Crystal	Space group	System	Functional	Remark	Average electron effective mass [m₀]
MgPb3S4	C2/m	biaxial ε_∥ = +2%, (001) plane	GGA-PBEsol	-	0.25
PdTe2Br6	P-1	at 8 GPa	r²SCAN+D3(BJ)	-	0.45
skippenite (Bi2Se2Te)	R-3m	+2.4% uniaxial strain parallel to [0001]	rev-vdW-DF2	-	0.12
BaSrZr2As4O16	C2/m	-	r2SCAN meta-GGA	doubtful	0.98
WS3	Pbcn	-	rev-vdW-DF2	-	0.39
LiAs3O8	C2/m	biaxial ε_∥ = +1.5%, (001) plane	r2SCAN meta-GGA	-	0.52
post-perovskite CaPtO3	-	[100], [010] shear strain component = +0.75%	DFT-LDA	doubtful: the differences between the cells may be largely numerical noise or rounding	1.04
BaC2	C2/m	on the lattice of CaC2	r2SCAN meta-GGA	doubtful	0.39